NiRuP6 (C2/m) was studied in DFT-r2SCAN, where its mean Bader charge (Ni) equals 0.21 e, its mean Bader charge (Ru) equals 0.14 e and its mean Bader charge (P) equals -0.06 e.
Within DFT-r2SCAN, Rh7Zn5B3 (Pmma) is found to have a mean Bader charge (Rh) of -0.39 e, a mean Bader charge (Zn) of 0.48 e and a mean Bader charge (B) of 0.13 e.
Within DFT-r2SCAN, Hf4NiAuP2 (Pm) is found to have a mean Bader charge (Hf) of 1.57 e, a mean Bader charge (Ni) of -1.41 e, a mean Bader charge (Au) of -1.71 e and a mean Bader charge (P) of -1.59 e.
B1 Ce1 Mo1 O6 (No. 14) was studied in r2SCAN+U, where its mean Bader charge (Ce) equals 2.30 e, its mean Bader charge (Mo) equals 2.81 e, its mean Bader charge (B) equals 2.43 e and its mean Bader charge (O) equals -1.26 e.
ScHfCo2 (Fm-3m) was studied in DFT-r2SCAN, where its mean Bader charge (Sc) equals 1.48 e, its mean Bader charge (Hf) equals 1.30 e and its mean Bader charge (Co) equals -1.39 e.
Cu1 Hf1 Mg1 Pt1 (No. 216) was studied in DFT-r2SCAN, where its mean Bader charge (Mg) equals 1.60 e, its mean Bader charge (Hf) equals 1.69 e, its mean Bader charge (Pt) equals -2.41 e and its mean Bader charge (Cu) equals -0.87 e.
Within r2SCAN+rVV10, Ag1 Pu2 Rb1 Te4 (No. 63) is found to have a mean Bader charge (Rb) of 0.79 e, a mean Bader charge (Ag) of 0.03 e, a mean Bader charge (Pu) of 1.60 e and a mean Bader charge (Te) of -1.01 e.
CsTiP2S8 (Cc) was studied in r2SCAN+rVV10, where its mean Bader charge (Cs) equals 0.87 e, its mean Bader charge (Ti) equals 1.87 e, its mean Bader charge (P) equals 1.65 e and its mean Bader charge (S) equals -0.76 e.
Within DFT-r2SCAN, Y2CoGa (Amm2) is found to have a mean Bader charge (Y) of 1.48 e, a mean Bader charge (Co) of -1.48 e and a mean Bader charge (Ga) of -1.47 e.
Cu1 In3 Ni1 (No. 74) was studied in DFT-r2SCAN, where its mean Bader charge (Ni) equals -0.41 e, its mean Bader charge (Cu) equals -0.32 e and its mean Bader charge (In) equals 0.24 e.
Li1 O1 S1 Sc1 (No. 14) was studied in DFT-r2SCAN, where its mean Bader charge (Li) equals 0.89 e, its mean Bader charge (Sc) equals 1.99 e, its mean Bader charge (O) equals -1.42 e and its mean Bader charge (S) equals -1.46 e.
ordered Ta0.25Nb0.75Mn2 (No. 1) was studied in DFT-r2SCAN, where its mean Bader charge (Ta) equals 0.55 e, its mean Bader charge (Nb) equals 0.67 e and its mean Bader charge (Mn) equals -0.32 e.
Br9 Cs1 K2 Sb2 (No. 164) was studied in r2SCAN+rVV10, where its mean Bader charge (Cs) equals 0.87 e, its mean Bader charge (K) equals 0.90 e, its mean Bader charge (Sb) equals 1.41 e and its mean Bader charge (Br) equals -0.61 e.
Within DFT-r2SCAN, Ag2RhF6 (P21/c) is found to have a mean Bader charge (Ag) of 0.95 e, a mean Bader charge (Rh) of 1.85 e and a mean Bader charge (F) of -0.63 e.
Within DFT-r2SCAN, Ir2 Mg5 Sr1 (No. 71) is found to have a mean Bader charge (Sr) of 1.37 e, a mean Bader charge (Mg) of 1.33 e and a mean Bader charge (Ir) of -4.02 e.
O3 Rb3 Tl1 (No. 14) was studied in DFT-r2SCAN, where its mean Bader charge (Rb) equals 0.82 e, its mean Bader charge (Tl) equals 1.26 e and its mean Bader charge (O) equals -1.24 e.